Formula	Space group	Case	Functional	Remark	Result
SnO2 (P42/mnm) with Ge on 6.25% of the Sn sites (1.7×10²¹ cm⁻³)	-	periodic array of neutral dopants, at the undoped r2SCAN lattice, no spin-orbit coupling	DFT-r2SCAN	not checked against measurements	number of free charge carriers in the host bands per impurity atom 0.00
gaseous HiPr-fmd	-	name: N,N'-diisopropylformamidine	ωB97X-D3(BJ)	-	ZPE 6.222 eV
amorphous InGaO_x (In/Ga = 1/5)	-	Ga atom (neighbours O at 1.85, 1.90, 1.99, 2.04 and 2.29 Å; H at 1.84 Å; nearest metal Ga at 2.77 Å; 1.84 Å from the defect) with the most spin in its sphere at an O vacancy holding two H (charge +1; as H2; the missing O was bonded to 3 Ga; nearest metals Ga at 2.2 Å, Ga at 2.2 Å, Ga at 2.5 Å, In at 3.5 Å and Ga at 3.7 Å)	DFT-r2SCAN	a learned potential made the glass; it may ionize in a larger cell; this form is never the stable one in HSE06	s-projected atomic spin population (PAW sphere) 0.065 electrons; p-orbital spin population in the atom's PAW sphere 0.057 electrons; d component of the site-projected spin magnetisation (PAW sphere) 0.016 electrons
amorphous In-Ga-Zn oxide (In:Ga:Zn = 1:2:1)	-	Ga atom (bonded to 4 O; 3.78 Å from the defect) at interstitial H (charge +1; as a hydroxyl; nearest metals Ga at 2.3 Å, Zn at 2.4 Å, Ga at 2.5 Å, Zn at 2.7 Å and Ga at 2.9 Å)	HSE06 on r2SCAN geometries	such values missed their lab check; a learned potential made the glass	nuclear quadrupole coupling constant C_Q of ⁷¹Ga 18.3 MHz
bare molybdenum(110) versus amorphous SiO₂, OH coverage 4.1 nm⁻²	-	initial uptake of MoCl5 after the inhibitor (dimethylamino)trimethylsilane (100 Pa; a layer with a one-molecule gap in each cell wherever it stays), precursor partial pressure 10 Pa	transition-state theory on optB88-vdW//r2SCAN+rVV10 (no better than guessing on published processes)	r2SCAN+rVV10 missed its lab check on sticking probabilities; first steps on ideal surfaces, not a film's selectivity; one patch of a glass that a learned potential made; the slab has a lower form; this approach missed its lab check on selectivity; uptake on Mo(110) may be too high	log10 of the uptake selectivity for Mo(110) over SiO₂ (ratio of rates) at 250 °C 5.6
clean Mo(110) surface	-	reaction [O]* + Mo(CO)6 → [O]Mo(CO)5* + CO at a full inhibitor layer of CF3COOH (bound by CF3COOH → C2OF3* + O* + ½ H2; 3.9 per nm²), in-plane cell area 1.54 nm²	rev-vdW-DF2//r2SCAN+rVV10	not checked against measurements	ΔE_TS (vs. separated reactants) 1.81 eV; surface reaction barrier starting from the adsorbed state 2.28 eV; reaction energy from the separated reactants to the adsorbed products 1.02 eV; overall reaction energy, separated reactants to separated products 1.10 eV
clean Cu(111) surface	-	reacted Ge(OMe)4 (split into C3H9GeO3 (on Cu) and CH3O (on Cu)), adsorbed at a surface density of 1.14 × 10¹⁴ per cm²	r2SCAN on r2SCAN+rVV10 geometries	other products may be lower	Φ (with adsorbate) 3.94 eV
S substituting for Mo at the coincidence interface of tetragonal MoSi2(110) with bcc Ta(110)	-	one solute atom per 1.06 nm², matched at 3:7 surface cells, rotated by 24.7°, Ta strained by 1.4% and -3.1%	DFT-PBEsol	not checked against measurements; an idealized interface, with no sites tried inside the Ta; the solute relaxes over 1 Å off that site	segregation energy at the most stable site, relative to a substitutional site in bulk MoSi₂ (negative = favorable segregation) -2.80 eV
the reaction CH3NC* + O* → CH2NC* + OH* on Co(0001)	-	-	r2SCAN+rVV10//rev-vdW-DF2	the same calculation in rev-vdW-DF2 missed its lab check	activation energy relative to the separately adsorbed reactants 1.10 eV
one Pt atom on free-standing monolayer 1T-SnS2 with two S vacancies, one in each face and as close as they can be	-	where it lands, in a periodic sheet of 46 atoms	HSE06+rVV10 on r2SCAN+rVV10 geometries	-	HOMO level, with the atom-side vacuum level as zero -6.44 eV; lowest unoccupied level relative to vacuum on the atom side -4.77 eV
gas-phase dissociation GeCl3(NEtMe)⁻ → GeCl3 + NEtMe⁻	-	-	ωB97M-V//ωB97X-D3(BJ)	not checked against measurements	E_diss at 0 K 3.85 eV
Al₀.₂₅Ga₀.₇₅N capped with Si₃N₄ on its polar surfaces	-	model's 2 N atoms bonded to two Ga, one Al and one Si in the Al0.25Ga0.75N in a stack	PBEsol on HSE06 geometries	atoms' shifts narrowly missed their lab check; one small model of the interface	mean N 1s chemical shift (initial state) from the average binding energy in the bulk-like Al₀.₂₅Ga₀.₇₅N region 0.30 eV; min ΔE_B(N 1s, initial state) relative to the Al₀.₂₅Ga₀.₇₅N interior mean 0.29 eV; max ΔBE(N 1s), initial state only, vs. the mean line inside the Al₀.₂₅Ga₀.₇₅N 0.32 eV
lithium tantalate (LiTaO₃)	R3c	LiNbO₃ prototype, uniaxial deformation normal to the (0001) plane, zero transverse strain	DFT-r2SCAN	past the first instability in r2SCAN	σ_true at 18.8% tensile strain 29.8 GPa; σ_true at 19.1% tensile strain 29.7 GPa; σ_true at 19.5% tensile strain 29.9 GPa; σ_true at 21% tensile strain 29.0 GPa
ruthenium metal (Ru)	P6₃/mmc	Ru vacancy at the unstable stacking fault for 1/3[1̄21̄0](101̄0) slip	DFT-r2SCAN	-	relaxation volume far from the fault -4.1 Å^3
ruthenium aluminide (RuAl)	Pm3̄m	vacancy-assisted Ge migration, on the Al sublattice, in a pair with one Al vacancy	optB86b-vdW on r2SCAN geometries	the same calculation in r2SCAN missed its lab check; a structure wasn't relaxed in its final electronic state; an upper bound; the vacancy wasn't relaxed in its final electronic state	diffusion activation energy at constant vacancy concentration 2.88 eV
OH-terminated α-quartz SiO₂(0001) (geminal silanols, 9.7 OH/nm²)	-	etch step (*O)2SiF2 + H2O(g) + H2O(g) → (*O)SiF2(OH) + *OH + H2O(g) (H2O breaking the Si-O back bond, with a second H2O as the proton's relay), A_cell = 1.44 nm²	HSE06-D3(BJ)//r2SCAN+rVV10 with a CCSD(T) cluster correction	not checked against measurements	pre-reaction coadsorption energy of the two molecules (negative values indicate binding) -1.15 eV; overall reaction energy (isolated reactants to isolated products) 0.12 eV; energy change on forming the adsorbed products from the separated reactants -0.44 eV